Computed values

* rutile (titanium(IV) oxide): PBE computed largest gap near EF 1.860 eV, computed occupied-unoccupied gap 1.860 eV [measured: band gap 3.01 eV (rutile)]